compound & symmetry & case & theory & remark & result \\
\hline
Ti4GaSn & P-6m2 & (11-20) surface, 9.2 Å film & DFT-r2SCAN & - & γ_surf 1.6 J m⁻² \\
rhombohedral Ir₂CuAl₄ & R3̄m & - & DFT-HSE06 & - & calculated band-gap energy 0.0 eV \\
trigonal PdPt₂NiGe₂(112̄0) surface & P3m1 & 8.0 Å thick & HISS & - & calculated band-gap energy 0.0 eV \\
monoclinic Be₂HgZnSe₄(010) surface & Cm & 9.7 Å thick & DFT-HSE06 & - & average nearest-neighbor distance 2.279 Å; film thickness (nucleus to nucleus) 8.681 Å; separation of the closest pair of atoms 2.164 Å \\
HfPdCu & - & (110) film, about 7 Å thick & DFT (LDA) & - & workfunction 4.5 eV \\
Ti2S3 & P-31c & neutral Ti vacancy (site 2 of 3), 40-atom cell & DFT-PBEsol & - & average outward breathing displacement of the defect's nearest neighbours -0.008 Å; largest displacement magnitude among host-lattice atoms 0.065 Å \\
HfZr₃Nb & - & (010) film, ≈14-Å-thick layer, indices in the ordered crystal's lattice basis & DFT-PBEsol & - & workfunction 3.8 eV \\
monoclinic tungsten diphosphide & - & - & r2SCAN+SOC & doubtful: it includes the strain energy of another functional's geometry & formation enthalpy -0.4 eV per atom \\
triclinic Nb₅Mo₅Si₆ & P1 & neutral point defect V_{Si} (site 4 of 5), supercell size: 32 atoms & DFT-r2SCAN & - & average outward breathing displacement of the defect's nearest neighbours -0.020 Å; largest displacement magnitude among host-lattice atoms 0.163 Å \\
tetragonal Ca₃SnSe₄(110) surface & P4/mmm & 11.8 Å thick & SCAN+rVV10 & - & electron affinity 2.7 eV \\
monoclinic Ni₆AuZn₅(001) surface & P2/m & 18.7 Å thick & DFT-r2SCAN & doubtful: the cell's symmetry or starting geometry may have kept it from a lower structure & workfunction 4.9 eV \\
orthorhombic PbTi₂SnO₆ & Amm2 & neutral point defect Hᵢ, 30-atom cell, chemical potentials of the pure elements & N12 & doubtful: it includes the strain energy of another functional's geometry & E_f 1.0 eV \\